| Crystal | Case | Method | Remark | Result |
|---|---|---|---|---|
| clean W(110) | MoF6 adsorbed on a full inhibitor layer of butanal (bound by butanal → C4H7O* + ½ H2; 4.0 per nm²), simulation cell cross-section 1.48 nm² | optB88-vdW//r2SCAN+rVV10 | not checked against measurements; the adsorbed precursor is ionized, so this holds only at about one per cell | molecular adsorption energy (negative if bound) -1.15 eV |
| wurtzite-phase ZnO(0001) hydroxylated to a coverage of 5.6 bridge-bonded OH per nm² | HfCl4 adsorbed on a full inhibitor layer of butanethiol (bound by BuSH + OH* → C4H9S* + H2O; 5.5 per nm²), less one molecule per cell,, A = 1.44 nm², P = 10 Pa | transition-state theory on HSE06-D3(BJ)//r2SCAN+rVV10 | not checked against measurements; the polar slab has an unscreened field; with estimated vibrations | log10 of the equilibrium fractional coverage by the intact molecule, ignoring reactions (250 °C) -4.6 |
| amorphous TiO2 with 4.1 OH per nm², carrying the product of O-H* + Ru(C6H6)(chd) → O-Ru(C6H6)(chd·H)* | H2 adsorbed, 1.46 nm² cell | r2SCAN+rVV10 | one patch of a glass that a learned potential made | shortest distance from the molecule's H to the surface's Ti 3.41 Å; net Bader charge of the adsorbed molecule 0.00 e |
| amorphous HfO2 bearing 6.7 fluorine atoms per square nanometer | reaction HfCl4 → HfCl4* (between the inhibitors) at a full inhibitor layer of aniline (bound by aniline → aniline*; 3.3 per nm²), less one molecule per cell,, A = 1.19 nm², P = 10 Pa | transition-state theory on r2SCAN+rVV10 | not checked against measurements; a lower path may exist; from a constrained structure, not a true saddle; one patch of a glass that a learned potential made; the product can fall back, so it assumes a further step that takes 1 s; the slab has a lower form; the top may be a constrained point on the way into the layer; with estimated vibrations | log10 of the net rate per site in s⁻¹, ignoring competing reactions (150 °C) 4.0; log10 of the net rate per site in s⁻¹, ignoring competing reactions (250 °C) 3.7; log10 of the net rate per site in s⁻¹, ignoring competing reactions (350 °C) 1.2 |
| pristine (100) surface of TiN | reaction Rh(acac)3 → Rh(acac)2* + acac* (Rh(acac)3 = tris(acetylacetonato)rhodium), simulation cell cross-section 1.78 nm² | r2SCAN+rVV10 | this method missed its lab check on barriers; a higher saddle may lie on the way; crowded by its periodic images; the adsorbed molecule has a nearly broken bond | activation barrier (from the adsorbed state) 0.73 eV |
| Mo native oxide, modeled as a-MoO3 with 4.1 OH/nm² | reaction O-H* + Ru(tmm)(CO)3 → O-Ru(CO)3(tmm·H)* (Ru(tmm)(CO)3 = tricarbonyl(trimethylenemethane)ruthenium) at a full inhibitor layer of aniline (bound by aniline + OH* → C6H6N* + H2O; 2.7 per nm²), less one molecule per cell,, A = 1.46 nm², P = 10 Pa | transition-state theory on HSE06-D3(BJ)//r2SCAN+rVV10 | not checked against measurements; a structure isn't fully relaxed; from a constrained structure, not a true saddle; one patch of a glass that a learned potential made; with estimated vibrations | log10 of the reverse rate constant in s⁻¹ (250 °C) 7.4 |
| Cu2O(100) with 5.6 bridging OH per nm² (a model of copper's native oxide), carrying the product of O-H* + MoOCl4 → O-MoOCl3* + HCl | H2 adsorbed, 1.43 nm² cell | r2SCAN+rVV10 | the precursor's own reaction is doubtful | change in the cell's dipole moment on adsorption (positive if its positive end points outward) 0.01 e Å; zero-point correction to the adsorption energy 0.04 eV; harmonic entropy of adsorption (250 °C, 1 bar) -64 J/(mol K) |
| bare Ru(0001) | reaction Co(iPr-amd)2 → C16H33CoN4* + H* (by C-H scission; Co(iPr-amd)2 = bis(N,N'-diisopropylacetamidinato)cobalt), 1.57 nm² cell | RPBE//r2SCAN+rVV10 | r2SCAN+rVV10 missed its lab check on barriers; the adsorbed molecule has a nearly broken bond | activation barrier (from the adsorbed state) 0.56 eV |